First-principles data

The Al(Zn) defect in rhombohedral CdTe2Zn (R3m) (1 out of 7) was studied in DFT (LDA) (remark: doubtful: it includes the strain energy of another functional's geometry), where its substitution energy equals 0.71 eV.